We ran r2SCAN on ordered Mg0.2Hg0.8S (space group No. 119) and found that its r2SCAN λ_ep at a hole doping of 0.05 h⁺/atom is 0.154, its logarithmic average phonon frequency ω_log at 0.05 holes per atom in r2SCAN is 6.5 meV, its T_c (anisotropic, r2SCAN, 0.05 holes/atom) is 0.0 K and its r2SCAN-calculated critical temperature for superconductivity at a hole doping level of 0.05 per atom is 0.0 K.